## ordered HgSe$_{0.5}$Te$_{0.5}$ (I$\bar{4}$2m, No. 121)
PBEsol results
formation enthalpy: -0.17 eV per atom

## Zr2NbMoS8 (Imm2)
HSE12s results
DOS near E$_{F}$ (about ±0.4 eV): 0.169 states/eV per atom

## Al$_{2}$Hf$_{3}$O$_{12}$Sr$_{3}$ (R3, No. 146), neutral Al monovacancy (site 2 of 2), supercell size: 40 atoms, reference: pure elements
r2SCAN+D3(BJ)-ATM results
remark: doubtful: it includes the strain energy of another functional's geometry
defect formation enthalpy ΔH$_{f}$: 11.89 eV

## AlGaInN$_{3}$ (P3m1, No. 156), neutral Al monovacancy, 24 atoms/cell
PBEsol results
remark: doubtful: the cell isn't fully relaxed
net spin magnetisation per cell: 2.621 μB
maximum atom-resolved spin moment: 0.422 μB

## La2InSi2 (P4/mbm), Ge substituting for Si, 1 in 12
r2SCAN+SOC results
DOS near E$_{F}$ (about ±0.4 eV): 0.438 states/eV per atom

## Hf$_{3}$Ir$_{12}$V (P4/mmm, No. 123), Au at the Ir position (site 2 of 5), sublattice concentration 1/24
PBEsol results
DOS near E$_{F}$ (about ±0.4 eV): 0.618 states/eV per atom

## Ag$_{4}$SbSn(110) surface (P4/mmm, No. 123), 5.2 Å slab
r2SCAN+D3(BJ) results
surface energy σ: 0.68 J/m2

## D022 Pd$_{3}$Ta (I4/mmm, No. 139)
vdW-DF3-opt2 results
DOS near E$_{F}$ (about ±0.4 eV): 0.404 states/eV per atom

## PdTi$_{5}$ (P4/mmm, No. 123)
PET-OMat-S (machine-learned potential) results
remark: without LO-TO splitting
ω$_{max}$(Γ): 263 cm⁻¹

## Ag$_{3}$LaSb$_{2}$ (P$\bar{3}$m1, No. 164), neutral antisite Sb on the Ag sublattice (6-fold site), supercell size: 36 atoms, reference: pure elements
MS0 results
remark: doubtful: it includes the strain energy of another functional's geometry
defect formation enthalpy ΔH$_{f}$: 1.27 eV

## Fe$_{3}$MgO$_{4}$ (Pm$\bar{3}$m, No. 221)
SevenNet-l3i5 (machine-learned potential) results
cell volume per atom: 10.1 Å3/atom

## InPu(110) surface (P4/mmm, No. 123), 8.8 Å slab
LDA results
magnetic moment per atom: 2.79 μ_B/atom